[PBE] Ni2Ti2N3F3 (space group R3, #146): largest spin moment on one atom = 1.365 μB